DFT results

kotulskite (PdTe) (space group P63/mmc) / the RPA on formation and cohesion (on r²SCAN's orbitals) / RPA cohesive energy 3.24 eV atom⁻¹ / ACFDT-RPA formation energy -0.341 eV atom⁻¹ [observed: cohesive energy 626 kJ/mol, or 3.24 eV per atom (heats of formation), formation enthalpy -39 kJ/mol (298 K)]